DFT results

When intermetallic Zr3Zn (I4/mmm, #139) is calculated with r2SCAN+SOC, the near-Fermi-level density of states (DOS, window half-width ≈ 0.2 eV) is 0.673 states/eV per atom and the average band velocity magnitude at EF is 3.240 10⁵ m/s.
We ran optB86b-vdW on iron cobalt palladium nitride (FeCo2PdN) (P4/mmm, #123) and found that its near-Fermi-level density of states (DOS, window half-width ≈ 0.2 eV) is 0.946 states/eV per atom, its DOS spin polarization near EF is -60.96 % and its maximum site-projected spin moment is 2.646 μ_B.